DFT results

Within r2SCAN+rVV10, interstitial Na in α-GeTe in R3m (remark: this charge state isn't settled) is found to have a r_min(Na–Te), charge state q = -1 of 2.79 angstrom.